Calculated properties

Crystal & System & Functional & Remark & Result \\
\hline
aqueous [Fe(C7H4O3)(H2O)4]⁺ & octahedral, sextet, ligand bound by 1 carboxyl O and 1 phenolic O; ligand, in any protonation state: salicylate & B3LYP-D4/C-PCM with no outer waters & - & Fe–O bond length to the phenolic donor 1.871 Å; Fe–O(carboxyl) bond length 1.940 Å; shortest Fe–OH2 bond length 2.123 Å; maximum Fe–O distance to coordinated water 2.149 Å \\
the gas-phase dissociative ionization e⁻ + SeCl(NHtBu) → SeCl⁺ + NHtBu + 2 e⁻ & - & B2GP-PLYP-D3(BJ)//ωB97X-D3(BJ) & not checked against measurements & thermochemical threshold Eth(0 K) 11.84 eV \\